Computed values

r2SCAN-D4//ωB97X-D3(BJ) gives the gas-phase dissociative ionization e⁻ + ReBr4 → ReBr3⁺ + Br + 2 e⁻ (remark: not checked against measurements) a thermochemical reaction threshold ΔE(0 K) of 10.71 eV.
DFT (r2SCAN) predicts that H_i near the interface of Al0.25Ga0.75N grown pseudomorphically on GaN(0001) (2.7 Å into the GaN from interface 1, the Ga face, (0001), of GaN against Al0.25Ga0.75N, bonded to 1 Ga + 1 N at charge +1, bonded to 3 Ga at charge -1) (remark: one site in one model; the same calculation in HSE06 missed its lab check) has a U_eff (q = 0) of -1.50 eV.
transition-state theory on r2SCAN+rVV10 predicts that TaCl5 adsorbed on a full inhibitor layer of aniline (bound by aniline → C6H6N* + ½ H2; 2.0 per nm²), less one molecule per cell, on bare W(110) surface (1.48 nm² cell, gas at 10 Pa) (remark: not checked against measurements; with estimated vibrations) has a log10 θeq of the intact molecule at 400 °C, neglecting reactions of 0.0.
transition-state theory on optB88-vdW//r2SCAN+rVV10 predicts that the reaction HfCl4 → HfCl3* + Cl* at a full inhibitor layer of acetic acid (bound by AcOH + OH* → C2H3O2* + H2O; 5.7 per nm²), less one molecule per cell, on wurtzite CoO(0001) with 5.7 bridging OH per nm² (a model of native cobalt oxide) (1.40 nm² cell, gas at 10 Pa) (remark: not checked against measurements; from a constrained structure, not a true saddle; other bonds change too; the product can fall back, so it assumes a further step that takes 1 s; this method nearly closes the oxide's gap; with estimated vibrations) has a log10 of the net rate per site in s⁻¹ at 150 °C, ignoring competing reactions of -4.4, a log10 of the net rate per site in s⁻¹ at 250 °C, ignoring competing reactions of -3.4 and a log10 of the net rate per site in s⁻¹ at 350 °C, ignoring competing reactions of -2.7.